Calculated properties

## clean C54 TiSi2(001) surface, Br atom (bonded to Ti, and to Ti of the surface; Br-Ti 2.87 Å, Br-surface Ti 2.71 Å; one of 2 alike) of intact adsorbed TiBr4, coverage 0.64 per nm²
RPBE ΔSCF on r²SCAN+rVV10 geometries results
remark: its lab check passed, but had no case like this; the thin slab distorts; the surface is metastable, as it has a lower form; partly dissociated, with a bond stretched by over 18%
Br 3d5/2 binding energy (referenced to the Fermi level, calibrated to one measured line): 69.01 eV

## gas-phase dissociative ionization of the CuCl–pyridine complex to the pyridine radical cation, neutral CuCl and 2 electrons, py: pyridine
CCSD(T)//ωB97X-D3(BJ) results
remark: not checked against measurements
0 K thermochemical limit for the reaction: 11.35 eV